amorphous gallium-zinc oxide (2:1 Ga:Zn), O atom (bonded to 2 Ga and 1 Zn; 3.01 Å from the defect) at an O vacancy holding one H (charge -1; as H on metal; the missing O was bonded to 3 Ga; nearest metals Ga at 1.4 Å, Ga at 1.6 Å, Ga at 2.2 Å, Ga at 3.4 Å and Zn at 3.4 Å) | r²SCAN (remark: such values missed their lab check; a learned potential made the glass; metals trap two of the electrons, and in HSE06 such forms are almost never as stable as charge +1) | C_Q(¹⁷O) 5.72 MHz | quadrupolar asymmetry parameter ηQ 0.37
amorphous 5:1:6 indium-gallium-zinc oxide, In atom (neighbours O at 2.12, 2.18, 2.24, 2.26 and 2.30 Å; H at 1.85 Å; nearest metal In at 3.09 Å; 1.85 Å from the defect) at an O vacancy holding one H (charge +1; as H on metal; the missing O was bonded to 3 In; nearest metals In at 2.1 Å, In at 2.3 Å, In at 2.6 Å, In at 2.9 Å and In at 3.3 Å) | HSE06 on r²SCAN geometries (remark: such values missed their lab check, which had only other elements; a learned potential made the glass) | quadrupole coupling constant C_Q of ¹¹⁵In 209 MHz | quadrupolar asymmetry parameter ηQ 0.22